Computed values

- Sc4 Se3 Te3 (space group R-3m, No. 166), +0.75% biaxial strain in the (0001) plane: r2SCAN+D3(BJ) electron effective mass m* 0.63 m0
- antifluorite potassium hexachlorostannate: DFT-LDA electron effective mass m* 0.42 m0
- RbK2Ag3C6 (space group C2/m): DFT (PBEsol) electron effective mass m* 0.59 m0
- lead metastannate (space group R-3, No. 148), at 10 GPa: DFT (PBEsol) electron effective mass m* 0.47 m0